Within DFT-r2SCAN, interstitial Al at the Σ5 (310)[001] symmetric tilt grain boundary in rock-salt TiN (most stable solute configuration, Γ = 1/0.57 atoms/nm²) is found to have a shortest Al-N distance from the solute of 1.76 Å and a Voronoi volume of the Al solute of 10.0 Å3.